{"formula": "CoRh2Te4", "sg": "C2/m, monoclinic", "xc": "r2SCAN", "ρλ product along the least favorable axis [×10⁻¹⁶ Ω m²]": 81.5}
{"formula": "LaIrCu4", "sg": "Cmmm, orthorhombic", "xc": "r2SCAN", "remark": "metallic, and in good metals electrons carry most of the heat", "B/G ratio": 2.44, "speed of sound (longitudinal) [km s⁻¹]": 4.52, "sound velocity v_T (shear mode) [km s⁻¹]": 2.33, "average elastic wave velocity v_m [km s⁻¹]": 2.61, "Debye temp. [K]": 311, "κ_L,min [W/(m K)]": 0.82}